Within ωB97X-D3(BJ), the gas-phase abstraction Ru(EtCp)(dmpd) + CH3 → Ru(cyclo[C(CHCH3)CHCHCHCH])(dmpd) + CH4 (dmpd: 2,4-dimethylpentadienyl) is found to have a Hirshfeld charge q(Ru) in the first product of 0.34 e, a length of the new carbon–hydrogen bond in the second reaction product of 1.10 angstrom, a Mayer bond order of the second product's new carbon–hydrogen bond of 1.00 and a charge on the carbon centre in the second product by Hirshfeld partitioning of -0.17 e.
Within ωB97X-D3(BJ), the gas-phase reaction between RuF5 and SiCl3 yielding RuF4 and SiCl3F by abstraction is found to have a Hirshfeld charge q(Ru) in the first product of 0.99 e, a length of the new silicon–fluorine bond in the second reaction product of 1.58 angstrom, a Mayer bond order of the second product's new silicon–fluorine bond of 1.18 and a charge on the silicon centre in the second product by Hirshfeld partitioning of 0.42 e.
Within ωB97X-D3(BJ), the gas-phase abstraction Ru(cymene)(tmm) + H → Ru(cyclo[C(C(CH3)2)CHCHC(CH3)CHCH])(tmm) + H2 (cymene: p-cymene, tmm: trimethylenemethane) is found to have a Hirshfeld charge q(Ru) in the first product of 0.34 e, a length of the new H-H bond in the second product of 0.76 angstrom and a Mayer bond order (MBO) of the H–H bond formed in the second product of 1.00.
the gas-phase abstraction Ru(EtCp)2 + H → Ru(cyclo[C(CHCH3)CHCHCHCH])(EtCp) + H2 was studied in ωB97X-D3(BJ), where its Hirshfeld charge q(Ru) in the first product equals 0.30 e, its length of the new H-H bond in the second product equals 0.76 angstrom and its Mayer bond order (MBO) of the H–H bond formed in the second product equals 1.00.
the gas-phase reaction between RuOF4 and SiH3 yielding RuOF3 and SiH3F by abstraction was studied in ωB97X-D3(BJ), where its Hirshfeld charge q(Ru) in the first product equals 0.94 e, its length of the new silicon–fluorine bond in the second reaction product equals 1.61 angstrom, its Mayer bond order of the second product's new silicon–fluorine bond equals 1.06 and its charge on the silicon centre in the second product by Hirshfeld partitioning equals 0.43 e.
Within ωB97X-D3(BJ), the gas-phase abstraction Ru(cymene)(tmm) + OH → Ru(cyclo[C(C(CH3)2)CHCHC(CH3)CHCH])(tmm) + H2O (cymene: p-cymene, tmm: trimethylenemethane) is found to have a Hirshfeld charge q(Ru) in the first product of 0.34 e, a length of the new oxygen–hydrogen bond in the second reaction product of 0.96 angstrom, a Mayer bond order of the second product's new oxygen–hydrogen bond of 1.00 and a charge on the oxygen centre in the second product by Hirshfeld partitioning of -0.33 e.